When GaY$_3$O$_6$ in Ia$\bar{3}$, no. 206 is calculated with r2SCAN, the net moment is 0.0 μB/atom.

When TiAgAu2P5 in Pmmm is calculated with r2SCAN+rVV10 (remark: the magnetic order is undecided), the net moment is 0.0 μB/atom.

When Pb$_2$Mg$_3$Na$_2$ in C2/m, no. 12 is calculated with r2SCAN, the net moment is 0.0 μB/atom.

We ran r2SCAN on CoS2 in Pnnm and found that its net moment is 0.3 μB/atom. As measured, CoS2 (pyrite, Pa-3) has a saturation moment per atom of 0.27 μB (given as unpaired electrons per Co, saturation magnetization).

When WTi$_2$O$_7$ in P1, no. 1 is calculated with r2SCAN+rVV10 (remark: the magnetic order is undecided), the net moment is 0.0 μB/atom.

When FeB$_3$ in Pmn2$_1$, no. 31 is calculated with r2SCAN, the net moment is 0.0 μB/atom.

When MoSbO$_5$ in P1, no. 1 is calculated with r2SCAN+rVV10, the net moment is 0.0 μB/atom.

When CuWO4 in P2/c is calculated with r2SCAN+U (remark: the magnetic order is undecided), the net moment is 0.2 μB/atom.

We ran r2SCAN on RuZn$_3$O$_5$ in Pmm2, no. 25 and found that its net moment is 0.0 μB/atom.

When NiTi$_2$B$_3$ in P$\bar{3}$m1, no. 164 is calculated with r2SCAN, the net moment is 0.0 μB/atom.

We ran r2SCAN on CaYCuO3 in P21/m and found that its net moment is 0.0 μB/atom.

When SnPbCa$_2$Po$_3$Te in Pmmm, no. 47 is calculated with r2SCAN+rVV10, the net moment is 0.0 μB/atom.

We ran r2SCAN on TaCo4Ge4 in P21 and found that its net moment is 0.0 μB/atom.

We ran r2SCAN+rVV10 on Ti$_2$BaSe$_5$ in P2$_1$/m, no. 11 and found that its net moment is 0.0 μB/atom.

When TiCaSe$_2$ in Pmmn, no. 59 is calculated with r2SCAN (remark: the magnetic order is undecided), the net moment is 0.0 μB/atom.

When Lu2CdS4 in I-42d is calculated with r2SCAN, the net moment is 0.0 μB/atom.